| crystal | symmetry | system | functional | remark | result |
|---|---|---|---|---|---|
| RuPS | P21/c | holes | HSE06 + SOC | - | absolute Seebeck coefficient S(T = 900 K) at doping level N = 1e+18 cm⁻³ 700 uV/K; absolute Seebeck coefficient S(T = 900 K) at doping level N = 1e+19 cm⁻³ 526 uV/K; absolute Seebeck coefficient S(T = 900 K) at doping level N = 1e+20 cm⁻³ 332 uV/K; absolute Seebeck coefficient S(T = 900 K) at doping level N = 1e+21 cm⁻³ 164 uV/K |
| Ba2Sr(AsO4)2 | R-3m | electrons | r²SCAN + SOC | - | absolute Seebeck coefficient S(T = 900 K) at doping level N = 1e+18 cm⁻³ -530 uV/K; absolute Seebeck coefficient S(T = 900 K) at doping level N = 1e+19 cm⁻³ -334 uV/K; absolute Seebeck coefficient S(T = 900 K) at doping level N = 1e+20 cm⁻³ -152 uV/K |
| CsCdBr3 | P63/mmc | electrons | r²SCAN + SOC | - | absolute Seebeck coefficient S(T = 900 K) at doping level N = 1e+18 cm⁻³ -524 uV/K; absolute Seebeck coefficient S(T = 900 K) at doping level N = 1e+19 cm⁻³ -329 uV/K; absolute Seebeck coefficient S(T = 900 K) at doping level N = 1e+20 cm⁻³ -164 uV/K; absolute Seebeck coefficient S(T = 900 K) at doping level N = 1e+21 cm⁻³ -87 uV/K |
| AlCd₂AgSe₄ | I4̄2m, No. 121 | holes in the valence band | HSE06 + SOC | - | absolute Seebeck coefficient S(T = 900 K) at doping level N = 1e+18 cm⁻³ 756 uV/K; absolute Seebeck coefficient S(T = 900 K) at doping level N = 1e+19 cm⁻³ 558 uV/K; absolute Seebeck coefficient S(T = 900 K) at doping level N = 1e+20 cm⁻³ 362 uV/K; absolute Seebeck coefficient S(T = 900 K) at doping level N = 1e+21 cm⁻³ 180 uV/K |
| ZrPbO₄ | I4₁/a, No. 88 | holes in the valence band | HSE06 + SOC | - | absolute Seebeck coefficient S(T = 900 K) at doping level N = 1e+18 cm⁻³ 841 uV/K; absolute Seebeck coefficient S(T = 900 K) at doping level N = 1e+19 cm⁻³ 643 uV/K; absolute Seebeck coefficient S(T = 900 K) at doping level N = 1e+20 cm⁻³ 446 uV/K; absolute Seebeck coefficient S(T = 900 K) at doping level N = 1e+21 cm⁻³ 261 uV/K |
| alpha-WSnO₄ | - | holes in the valence band | r²SCAN + SOC | The undoped crystal's own electrons and holes change the coefficient by 10 μV/K or more up to 10¹⁸ per cm³ at 900 K, and the second set's often at heavier doping and lower temperature too. Those values hang on the gap, and on giving electrons and holes the same relaxation time. r2SCAN usually makes a gap too narrow. HSE06 gives these bands a gap of 2.05 eV | absolute Seebeck coefficient S(T = 900 K) at doping level N = 1e+18 cm⁻³ 788 uV/K; absolute Seebeck coefficient S(T = 900 K) at doping level N = 1e+19 cm⁻³ 608 uV/K; absolute Seebeck coefficient S(T = 900 K) at doping level N = 1e+20 cm⁻³ 410 uV/K; absolute Seebeck coefficient S(T = 900 K) at doping level N = 1e+21 cm⁻³ 210 uV/K |
| YK₂F₅ | Pnma, No. 62 | free carriers (electrons) | HSE06 + SOC | - | absolute Seebeck coefficient S(T = 900 K) at doping level N = 1e+18 cm⁻³ -559 uV/K; absolute Seebeck coefficient S(T = 900 K) at doping level N = 1e+19 cm⁻³ -362 uV/K; absolute Seebeck coefficient S(T = 900 K) at doping level N = 1e+20 cm⁻³ -179 uV/K |
| TaInO₃ | C2/m, No. 12 | holes in the valence band | r²SCAN + SOC | - | absolute Seebeck coefficient S(T = 900 K) at doping level N = 1e+18 cm⁻³ 767 uV/K; absolute Seebeck coefficient S(T = 900 K) at doping level N = 1e+19 cm⁻³ 568 uV/K; absolute Seebeck coefficient S(T = 900 K) at doping level N = 1e+20 cm⁻³ 370 uV/K; absolute Seebeck coefficient S(T = 900 K) at doping level N = 1e+21 cm⁻³ 166 uV/K |